With scalar-relativistic Hartree-Fock, we obtain for the Ba–La pair (neutral atoms, isolated) (lowest electronic state found, relative to the separated-atom limit) (remark: not checked against measurements) an interaction energy (2.4 Å apart) of 3.491 eV, an interaction energy (2.6 Å apart) of 1.749 eV and an interaction energy (2.8 Å apart) of 0.841 eV. Calculations on the product complex of the gas-phase protolysis Nb((CH3)3CN)(N(CH3)2)3 + HCOOH → Nb((CH3)3CN)(N(CH3)2)2(HCOO) + HN(CH3)2 (2S+1 = 1) with ωB97X-D3(BJ) yield a H-N distance (bond that the reaction forms) of 1.02 Å and a H-N Mayer bond order (bond that the reaction forms) of 0.94. With r²SCAN, we obtain for an O atom (bonded to 2 In, 1 Ga and 1 Zn; 3.96 Å from the defect) at interstitial H (charge -1; as H on metal; nearest metals In at 1.9 Å, In at 1.9 Å, Zn at 2.7 Å, In at 3.2 Å and In at 3.3 Å) in amorphous oxide with a metal composition of In:Ga:Zn = 3:2:1 (remark: such values missed their lab check; a learned potential made the glass; usually not the lowest form at this charge; the sign means little, as η is near 1) a quadrupole coupling C_Q of ¹⁷O of 2.15 MHz and a field-gradient asymmetry η of 0.90. Calculations on a surface O atom (bonded to H and Al, and to Si of the adsorbate; donating an H bond to Cl; 0.5 Å below the adsorbate-free surface's top heavy atom) beside reacted SiMe2Cl2 (split into C2H6ClSi (on O) and Cl (with no bond to the surface)) on a-Al2O3 (7.2 OH/nm²) (adsorbed at a surface density of 0.90 × 10¹⁴ per cm²) with HSE06 ΔSCF on r2SCAN+rVV10 geometries (remark: its lab check passed, but had no case like this; one small patch, and a learned potential made the glass; the surface is metastable, as it has a lower form; other products may be lower) yield a core-level O 1s binding energy (from the vacuum level of the adsorbate-free surface, calibrated to one measured line) of 538.08 eV and a core-level O 1s binding-energy shift (relative to the substrate's own line) of 2.09 eV. With ωB97M-V/SMD//B3LYP-D4, we obtain for Ge-H cleavage in GeH(GeH3)2-H by F⁻ (Ge cluster model, aqueous) (1 further explicit water, etchant at 1 mol/L, direct path with no adduct) (remark: this method missed its lab check; the change with temperature is unreliable; with so few waters the separated reactants lie too high, so the etchant seems too reactive; ωB97M-V's barriers for Ge and SiGe are far above those from measured etch rates) a Gibbs energy barrier at 80 °C (largest rise from the reactants or any minimum reached first) of 156.2 kJ/mol and a log10 of the Eyring rate per bond in s⁻¹ (80 °C, 1 mol/L of etchant) of -10.2. Calculations on vanadium at a substitutional site in silicon-I (-1 charge state with 2 unpaired e⁻, excluding scattering by free carriers) with HSE06 (partly with r2SCAN force constants) + T-matrix and Boltzmann transport (remark: the same calculation in r2SCAN missed its lab check on dopants that give free carriers; leaves out scattering by the defect's spin or reorientation; from a small supercell, whose images affect the defect strongly) yield a lattice thermal conductivity at 300 K (1e17 defects/cm³) of 173 W/(m K), a lattice thermal conductivity at 300 K (1e18 defects/cm³) of 169 W/(m K), a lattice thermal conductivity at 300 K (1e19 defects/cm³) of 145 W/(m K), a lattice thermal conductivity at 300 K (1e20 defects/cm³) of 87.1 W/(m K) and a lattice thermal conductivity at 300 K (1e21 defects/cm³) of 33.7 W/(m K). With PBEsol ΔSCF on r2SCAN+rVV10 geometries, we obtain for a C atom (in C12H15HfS; bonded to 3 C and Hf; one of 2 alike) of the adsorbed product of the step O-Hf(MeCp)2(OMe)* + H2S → O-Hf(MeCp)2(SH)* + MeOH (earlier: Hf(MeCp)2Me(OMe) binds at O-H and loses Me as CH4) on α-cristobalite SiO2(101) with 4.9 Q³ silanols/nm² (adsorbed at a surface density of 0.61 × 10¹⁴ per cm²) (remark: its lab check passed, but had no case like this; the product may have lower forms) a core-level C 1s binding energy (from the vacuum level of the adsorbate-free surface, calibrated to one measured line) of 290.39 eV. With r2SCAN+rVV10, we obtain for the antipolar Pbca phase of Hf0.5Zr0.5O2 with Mg substituted on 3.12% of the cation sites and 1.56% of the O sites vacant for charge compensation (εxx = εyy = -2% referred to the polar phase's (001) plane, this phase's own lowest-energy orientation, one SQS realization, Zr16Hf15MgO63) (remark: not checked against measurements) a shortest edge of the pseudocubic cell of 4.937 Å, a middle edge of the pseudocubic cell of 5.137 Å and a longest edge of the pseudocubic cell of 5.244 Å. Calculations on an O atom (bonded to 1 In, 1 Ga and 1 Zn; to 1 In, 1 Ga and 2 Zn without the defect; 2.23 Å from the defect) at an O vacancy holding one H (charge -1; as H on metal; the missing O was bonded to 3 In and 1 Ga; nearest metals Zn at 1.4 Å, In at 1.8 Å, In at 2.3 Å, Ga at 3.0 Å and Ga at 3.5 Å) in low-density a-InGaZnO4 (ρ = 5.53 g/cm³) with LAK on r2SCAN geometries (remark: such values missed their lab check; a learned potential made the glass; metals trap two of the electrons, and in HSE06 such forms are almost never as stable as charge +1; includes a lasting rearrangement of the glass) yield a quadrupole coupling C_Q of ¹⁷O of 5.23 MHz. With HSE06, we obtain for an O atom (bonded to 1 Si at 1.53 Å; 0.0 Å from the defect's centre; 5.4 Å into the amorphous SiO2 from the interface) at an O dangling bond (backed by one Si) (charge -1; 5.5 Å into the amorphous SiO2 from the interface) in a stack of Si0.75Ge0.25(001)/SiO2 heterostructure with the Si0.75Ge0.25 epitaxially strained to Si (remark: one small model of the interface; the alloy is an ordered stand-in) an intrinsic-atomic-orbital (IAO) charge of O (ground state) of -1.06 e. Calculations on the aqueous cleavage of the Si-O bond of Si(OH)2-O in the ring Si(OH)2O(SiH2O) (a cluster model of strained SiO2) by HF2⁻ (3 further explicit waters, etchant at 1 mol/L, associative path) with DLPNO-CCSD(T)/CBS//B3LYP-D4 plus ωB97M-V/SMD solvation (remark: this method missed its lab check) yield a Gibbs energy barrier at 25 °C (largest rise from the reactants or any minimum reached first) of 26.3 kJ/mol and a log10 of the Eyring rate per bond in s⁻¹ (25 °C, 1 mol/L of etchant) of 8.2. Calculations on defect complex of an oxygen vacancy and an added hydrogen atom near the a-SiO2/a-InGaZnO4 heterointerface (a-InGaZnO4 side of interface 2, d = 6.3 Å) with HISS (remark: one site in one model; an unsure charge correction; a lower structure may be missing; the passivant doesn't stay bonded at the defect; not checked against measurements) yield a passivation reaction energy (negative if exothermic) exchanging atoms with H2 molecules (Fermi level at mid-gap of amorphous InGaZnO4) of -2.03 eV. With RPBE//rev-vdW-DF2, we obtain for the reaction SiH2I2* → SiHI2* + H* on Si-terminated TaSi2(10-12) (remark: not checked against measurements) a reaction energy (each species adsorbed separately) of -0.52 eV. Calculations on a free-standing (010) film of 5 cation layers cut from non-polar orthorhombic (Pbcn) Hf0.5Zr0.5O2 (indexed on a 4.9 × 5.7 × 5.2 Å cell, Hf and Zr in alternate planes, bare) with HSE06 on r2SCAN+rVV10 geometries (remark: not checked against measurements) yield a surface energy (mean of both faces) of 1.30 J/m2, an energy relative to the bulk monoclinic (P21/c) phase of 502.7 meV per cation, an energy of the crystal that it was cut from relative to the bulk monoclinic (P21/c) phase of 84.1 meV per cation and a magnitude of the difference between its faces' vacuum levels of 0.23 eV. Calculations on the reaction HfCp(NMe2)3 → C11H22HfN3* + H* (by C-H scission; HfCp(NMe2)3 = (cyclopentadienyl)tris(dimethylamido)hafnium) at a full inhibitor layer of butanoic acid (bound by nPrCOOH → C4H7O* + O* + ½ H2; 4.0 per nm²) on bare W(110) surface (10 Pa gas pressure, 1.48 nm² cell) with transition-state theory on rev-vdW-DF2//r2SCAN+rVV10 (remark: not checked against measurements; a product has no bond to the surface, and might desorb; with estimated vibrations) yield a log10 of the reverse rate constant in s⁻¹ (250 °C) of 8.7. Calculations on the aqueous cleavage of the Ge-Si bond of Ge(SiH3)3-SiH3 (a cluster model of SiGe) by HF2⁻ (3 further explicit waters, etchant at 1 mol/L, direct path with no adduct) with r2SCAN-D4/SMD//B3LYP-D4 (remark: this method missed its lab check) yield a Gibbs energy of the reactant complex relative to the separated reactants (25 °C) of 30.5 kJ/mol, a Gibbs energy of the transition state relative to the separated reactants (Si-F forms, Ge-F forms, Ge-Si breaks and H transfer, 25 °C) of 177.1 kJ/mol and a Gibbs energy of the product complex relative to the separated reactants (25 °C) of 47.3 kJ/mol. With DD-PBE0 + transition-state theory with r2SCAN prefactors, we obtain for an O vacancy in amorphous In-Ga-Zn oxide (In:Ga:Zn = 4:1:1) (remark: a learned potential made the glass; not checked against measurements) a standard deviation over samples of the activation energy of the defect's diffusivity (charge +2, 100 to 400 °C) of 0.27 eV. With r2SCAN + Boltzmann transport with a constant mean free path, we obtain for eta2-CuAl (C2/m) (r2SCAN structure, axes b < c < a) (remark: this method missed its lab check) an ordinary weak-field Hall coefficient at 295 K (negative if electron-like) (averaged over directions) of 1.34 ×10⁻¹⁰ m³/C. Calculations on the F(O)–B(Mg) center in magnesia (Fm-3m, #225) (energetically preferred configuration in each charge state) with HSE06 (remark: not checked against measurements) yield a relaxation volume (charge +2, Fermi level at the valence band top) of 5.5 Å³, a relaxation volume (charge +2, Fermi level at the conduction band bottom) of 26.2 Å³, a slope of the formation energy with tensile biaxial strain in the (001) plane (charge +2, Fermi level at the valence band top, minimum over orientations) of -104 meV/%, a slope of the formation energy with tensile biaxial strain in the (001) plane (charge +2, Fermi level at the valence band top, maximum over orientations) of -65 meV/%, a slope of the formation energy with tensile strain under uniaxial stress along [110] (charge +2, Fermi level at the valence band top, minimum over orientations) of -71 meV/% and a slope of the formation energy with tensile strain under uniaxial stress along [110] (charge +2, Fermi level at the valence band top, maximum over orientations) of -9 meV/%. Calculations on SiH3SiH2 on Rh(111) with 4.0 preadsorbed Cl atoms per nm² (periodic surface cell of 1.01 square nanometres) with r2SCAN+rVV10//rev-vdW-DF2 (remark: the same calculation in rev-vdW-DF2 missed its lab check on clean surfaces; a bond is so stretched that an adsorbate may be little more than its pieces; an adsorbed state may be short-lived; the slab's lower magnetic state isn't used) yield a formation energy (against SiH4(g) and H2(g)) of -4.01 eV. Calculations on the K–Rh pair (neutral atoms, isolated) (lowest-energy electronic solution found) with scalar-relativistic r2SCAN yield a highest occupied orbital energy (0.25 Å apart) of -5.62 eV, a highest occupied orbital energy (0.3 Å apart) of -5.56 eV, a highest occupied orbital energy (0.35 Å apart) of -5.76 eV, a highest occupied orbital energy (0.4 Å apart) of -4.80 eV, a highest occupied orbital energy (0.45 Å apart) of -4.26 eV and a highest occupied orbital energy (0.5 Å apart) of -3.53 eV. With r2SCAN-D4//ωB97X-D3(BJ), we obtain for the gas-phase dissociative ionization e⁻ + AlMe(NMe2) → AlMe + NMe2⁺ + 2 e⁻ (remark: not checked against measurements; a ground state's spin is unsure; the ion is taken intact, though it has a lower isomer) a thermochemical threshold energy at 0 K of 11.11 eV. With r2SCAN+rVV10, we obtain for a C atom (in C5H7O2, which has no bond to the surface; bonded to O and 2 C; one of 2 alike) of reacted acetylacetone (enol) (split into C5H7O2 (with no bond to the surface) and H (on N)) on β-Si3N4(0001) (6.0 NH2/nm², 6.0 NH/nm²) (adsorbed at a surface density of 0.67 × 10¹⁴ per cm²) (remark: other products may be lower) a bond length C-O of 1.26 Å, a shortest bond length C-C of 1.41 Å, a longest bond length C-C of 1.52 Å and a height above the adsorbate-free surface's top heavy atom of 2.9 Å. Calculations on a surface Ir atom (bonded to H and 9 Ir; 1.2 Å below the adsorbate-free surface's top heavy atom) beside reacted CH2 (split into CH (on Ir and O) and H (on Ir)) on Ir(111) with one fcc-bound O atom per four top-layer Ir atoms (2×2 periodicity) (adsorbed at a surface density of 0.98 × 10¹⁴ per cm²) with r2SCAN+rVV10 (remark: other products may be lower) yield a bond length Ir-H of 1.59 Å, a shortest bond length Ir-Ir of 2.69 Å and a longest bond length Ir-Ir of 2.74 Å. Calculations on the reaction CCCC* → 2 C2* on Al/Co-terminated CoAl(110) with RPBE//rev-vdW-DF2 (remark: not checked against measurements; the program warned about an electronic state) yield a reaction energy (each species adsorbed separately) of 0.47 eV. With PBE0-D3(BJ)//ωB97X-D3(BJ), we obtain for the gas-phase silylation WBr5 + Si2H6 → W(SiH3)Br4 + SiH3Br (remark: not checked against measurements; strong spin-orbit coupling is left out) a reaction enthalpy at 298 K of -14.0 kJ/mol. Calculations on RuCp(CO) adsorbed on Ru(10-11) with rev-vdW-DF2 (remark: this method missed its lab check) yield a formation energy (against Ru(s), CH4(g), H2O(g) and H2(g)) of 4.88 eV. With CCSD(T)//ωB97X-D3(BJ), we obtain for the gas-phase dissociative electron attachment e⁻ + RuMeF3 → RuMeF2 + F⁻ (remark: not checked against measurements; a ground state's spin is unsure) a thermochemical threshold energy at 0 K of -0.13 eV. With PBEsol on HSE06 geometries, we obtain for a Si dangling bond (backed by two Ge and one O) with P in place of the Si (charge 0; 0.3 Å into the Si0.75Ge0.25 from the Si0.75Ge0.25/SiO2 interface at the channel's lower face; nearest its centre are P at 0.0 Å, O at 1.6 Å and Ge at 2.4 Å) in a stack of HfO2/SiO2/Si0.75Ge0.25(001) (channel strained to Si) (remark: atoms' shifts narrowly missed their lab check; one small model of the interface; the alloy is an ordered stand-in) an initial-state Ge 2p binding-energy shift caused by the defect (one atom 4.0 Å from the defect's centre) of 0.01 eV, an initial-state O 1s binding-energy shift caused by the defect (one atom 4.0 Å from the defect's centre) of -0.03 eV, an initial-state O 1s binding-energy shift caused by the defect (mean over 2 atoms 4.1 Å from the defect's centre) of 0.02 eV, an initial-state O 1s binding-energy shift caused by the defect (one atom 4.2 Å from the defect's centre) of 0.00 eV, an initial-state Si 2p binding-energy shift caused by the defect (one atom 4.3 Å from the defect's centre) of 0.03 eV and an initial-state O 1s binding-energy shift caused by the defect (one atom 4.4 Å from the defect's centre) of 0.02 eV. With CCSD(T)//PBE0-D3(BJ), we obtain for the gas-phase reaction ZrCl(OMe)3 → Zr(OMe)3 + Cl (remark: not checked against measurements) a bond dissociation enthalpy at 298 K of 496.4 kJ/mol. With PBEsol ΔSCF on HSE06 geometries, we obtain for a Si atom (bonded to 4 O at 1.60 to 1.63 Å; 4.6 Å into the amorphous SiO2 from the interface) in a stack of SiO2-covered Si(110) (model #2) (remark: atoms' shifts narrowly missed their lab check; one small model of the interface; the frozen core made Si's shifts 12% too large in test molecules; includes this model's interface dipole) a core-level Si 2p binding-energy shift (relative to the mean line inside the Si) of 3.57 eV, an initial-state part of the Si 2p shift (relative to the mean line inside the Si) of 1.23 eV and a final-state (screening) part of the Si 2p shift (relative to the mean line inside the Si) of 2.34 eV. Calculations on an unsupported 0.19-nm-thick nanosheet with (0001) faces, made of palladium silicide (P-62m, #189) (1 atomic layer, both faces Pd/Si-terminated and cut 1.75 Å above the next Pd/Si layer, 300 K, current along [1-100]) with PBEsol on rescaled r2SCAN geometries (remark: not checked against measurements) yield a ballistic conductance per width (Fermi level shifted by -0.2 eV) of 2.64 G₀/nm, a ballistic conductance per width (Fermi level shifted by -0.1 eV) of 2.67 G₀/nm, a ballistic conductance per width (Fermi level shifted by +0.1 eV) of 3.26 G₀/nm and a ballistic conductance per width (Fermi level shifted by +0.2 eV) of 3.76 G₀/nm.